First-principles data

AlTa$_{4}$S$_{8}$ (I$\bar{4}$m2, no. 119), neutral S vacancy defect (VS) (3-fold site), 26-atom cell, chemical potentials of the pure elements by DFT-HSE06 (remark: doubtful: it includes the strain energy of another functional's geometry) -> formation energy 3.58 eV